DFT results

Formula & Space group & Method & Remark & E$_{f}$ [eV per atom] \\
\hline
intermetallic CrAu$_{8}$Ag$_{2}$ & P$\bar{1}$ & PBEsol & not the ground state & 0.01 \\